Simulation summary

PBEsol run on hexagonal CoGeMn(10-10) (No. 194), 7.0-Å-thick slab finished: net magnetization = 1.08 μB/atom
r²SCAN run on VSnS4 (Imma), (110) surface, 9.8 Å film (remark: doubtful) finished: net magnetization = 0.13 μB/atom
HSE06 run on tetragonal CuSb2U(101) (No. 129), 7.8-Å-thick slab finished: net magnetization = 0.70 μB/atom
HSE06 run on tetragonal BaFe2O6Sr2(101) (No. 139), 11.3-Å-thick slab (remark: not the ground state) finished: net magnetization = 0.91 μB/atom
r2SCAN+rVV10 run on Rh4Ni5 (I4/mmm) finished: net magnetization = 0.84 μB/atom
r²SCAN run on triclinic Ag12Au4FeMn (No. 2) finished: net magnetization = 0.43 μB/atom
BLYP run on monoclinic AgCo3Cu2 (No. 6) finished: net magnetization = 0.81 μB/atom
EV93 run on tetragonal CoRh(110) (No. 141), 9.0-Å-thick slab finished: net magnetization = 1.43 μB/atom
HSE06 run on hexagonal MnSe(11-20) (No. 194), 9.4-Å-thick slab (remark: not the ground state) finished: net magnetization = 2.50 μB/atom
LDA run on FePt2 (I41/amd), (001) surface, 5.7 Å film finished: net magnetization = 1.32 μB/atom
HSE06 run on Ir6NiGa5, (001) film, about 13 Å thick ({110} on the underlying cubic axes) finished: net magnetization = 0.16 μB/atom
HISS run on cubic Co (No. 225) finished: net magnetization = 1.76 μB/atom [experimental value: saturation moment per atom 1.7 μB (fcc, approximate value)]
PBEsol run on MnNi4Si5Ge (Cm) finished: net magnetization = 0.33 μB/atom
PBEsol+SOC run on CoAg3Cu2 (C2/m), (100) surface, 4.1 Å film finished: net magnetization = 0.30 μB/atom
r²SCAN run on orthorhombic Co2Rb2RhS4(110) (No. 69), 4.9-Å-thick slab finished: net magnetization = 0.56 μB/atom
HSE12 run on monoclinic Cu2MnZn6 (No. 12) (remark: not the ground state) finished: net magnetization = 0.46 μB/atom
HSE06 run on orthorhombic GaO3V (No. 63) (remark: not the ground state) finished: net magnetization = 0.40 μB/atom
v2-sregTM run on Zr3VS8 (R-3m), sheet, 2 layers finished: net magnetization = 0.08 μB/atom
LDA run on Fe4Zn3, (001) film, about 10 Å thick ({100} on the underlying cubic axes), with Ag for the outermost Zn finished: net magnetization = 1.29 μB/atom
r2SCAN+rVV10 run on tetragonal CrGeO4(110) (No. 109), 6.6-Å-thick slab finished: net magnetization = 0.33 μB/atom
PBEsol run on cubic AlMnRuTi(110) (No. 216), 4.2-Å-thick slab (remark: doubtful) finished: net magnetization = 0.65 μB/atom
LDA run on rhombohedral Au2Co3Ta2(0001) (No. 166), 13.3-Å-thick slab finished: net magnetization = 0.06 μB/atom
HSE06 run on rhombohedral MnPdTe2 (No. 160), 2D form, 2L finished: net magnetization = 0.99 μB/atom
PBEsol run on TbIr2B2 (Fddd) finished: net magnetization = 1.16 μB/atom
WC run on orthorhombic Cu2FePt3(010) (No. 65), 17.5-Å-thick slab finished: net magnetization = 0.67 μB/atom
HSE06 run on UTi2O6 (C2/m), (110) surface, 3.4 Å film finished: net magnetization = 0.22 μB/atom
ωB97X run on monoclinic Ga3GdO6 (No. 12) finished: net magnetization = 0.70 μB/atom
TM run on MnPt3 (P63/mmc) finished: net magnetization = 1.10 μB/atom [experimental value: MnPt3 (Cu3Au type, Pm-3m): saturation moment per atom 1.03 μB (77 K)]
mBEEF run on tetragonal CaMnSb2(100) (No. 129), 10.7-Å-thick slab (remark: not the ground state) finished: net magnetization = 0.91 μB/atom
HSE06 run on monoclinic Al7Co3Ni2Pt2 (No. 10) finished: net magnetization = 0.30 μB/atom
OFR2 run on orthorhombic FeRuSi (No. 63) finished: net magnetization = 0.73 μB/atom
LDA run on tetragonal Ag2Ba2CoO2Se2 (No. 139) finished: net magnetization = 0.26 μB/atom